Computed values

[r²SCAN] Bi2Sb2S3Te3 [C2/m], neutral S vacancy (6-fold site), 30-atom cell: computed HOMO-LUMO gap = 0.079 eV
[GGA-PBEsol] As2Ba3P [P-62m, no. 189], neutral missing barium atom (site 1 of 2), 36-atom cell (remark: doubtful: the moment doesn't fit the electron count, so bands are partly filled on this k-mesh): computed HOMO-LUMO gap = 0.000 eV
[HSE] InGa2PAs2 [P3m1], neutral In vacancy (site 1 of 2), 36-atom cell: computed HOMO-LUMO gap = 0.000 eV, maximum local spin moment = 0.101 Bohr magnetons
[HSE] Mg6O8VZn [P4/mmm, no. 123]: computed HOMO-LUMO gap = 1.699 eV, maximum local spin moment = 2.381 Bohr magnetons
[rev-vdW-DF2] Pb4S4Se3Sn3 [Cm, no. 8], neutral missing sulfur atom (site 4 of 4), 42-atom cell (remark: doubtful: the cells may differ in a second way, such as a distortion that only some of them made, so their differences needn't come from the stated change): computed HOMO-LUMO gap = 0.073 eV
[HSE] AlAsInSb [P3m1, no. 156], lead dopant on an indium site (next to 1 As and 3 Sb), 1 in 8: computed HOMO-LUMO gap = 0.000 eV
[SOGGA] Ge5S3SnTe3 [P1, no. 1]: computed HOMO-LUMO gap = 0.111 eV
[r2SCAN+rVV10] Ge3SnTe4 [Pm, no. 6], neutral interstitial hydrogen, 32-atom cell: computed HOMO-LUMO gap = 0.000 eV